FeNiP [P2$_{1}$/m] was studied in r²SCAN, where its maximum on-site magnetic moment equals 2.53 μ_B, its saturation magnetic polarisation J$_{s}$ equals 0.00 T, its modulus of the electron spin polarization P(E$_{F}$) equals 0.0 % and its energy of the lowest non-ferromagnetic order relative to the ferromagnetic state equals -122 meV per magnetic atom. MnZrCl$_{6}$ [R3] was studied in r2SCAN+U, where its maximum on-site magnetic moment equals 4.50 μ_B, its saturation magnetic polarisation J$_{s}$ equals 0.26 T and its energy of the lowest non-ferromagnetic order relative to the ferromagnetic state equals 0.0 meV per magnetic atom. ScZnGa [Pnma] was studied in r²SCAN (remark: the magnetic order is undecided), where its maximum on-site magnetic moment equals 0.11 μ_B, its saturation magnetic polarisation J$_{s}$ equals 0.04 T, its modulus of the electron spin polarization P(E$_{F}$) equals 17 % and its energy of the lowest non-ferromagnetic order relative to the ferromagnetic state equals 3 meV per magnetic atom. RbNaRuO3 [Cmcm] was studied in r²SCAN, where its maximum on-site magnetic moment equals 0.92 μ_B, its saturation magnetic polarisation J$_{s}$ equals 0.00 T and its energy of the lowest non-ferromagnetic order relative to the ferromagnetic state equals -22 meV per magnetic atom.